According to r²SCAN, a carbon-on-oxygen substitution paired with hydrogen at an interstitial site in ZrHfO4 in Pc, No. 7 (on the O site with 1 Hf + 2 Zr neighbours at a mean 2.11 Å, net spin 0 μB at charge +1 and 1 μB at charge 0) (remark: a lower electronic state was found; one charge is never the lowest (negative U); the carrier changes its orbital on the way; one vibration describes it poorly; from an extrapolated curve; such barriers missed their lab check, and real ones can be far lower) has a classical capture barrier from the configuration-coordinate curves (electron capture at charge +1) of 0.12 eV and a Marcus capture barrier (electron capture at charge +1) of 0.02 eV.